First-principles data

1. Th2SbN2 (I4/mmm), (103) surface: r2SCAN+rVV10 electron work function 3.0 eV